According to HSE06 with spin–orbit coupling, free holes in CaBPO$_5$ (space group P3$_1$21) has a thermopower S with 1e+18 carriers/cm³ at 300 K of 656 μV/K, a thermopower S with 1e+19 carriers/cm³ at 300 K of 458 μV/K, a thermopower S with 1e+20 carriers/cm³ at 300 K of 267 μV/K and a thermopower S with 1e+21 carriers/cm³ at 300 K of 91 μV/K.
At the r2SCAN+rVV10 level, SrAl$_2$Se$_4$ (space group Cccm) (for T = 600 K) shows a size of cubic forces relative to harmonic forces in per cent for classical thermal motion of 24, a four-phonon scattering as a percentage of all scattering of heat-carrying phonons of 13 and a percentage contribution of tunneling to thermal conductivity of 12.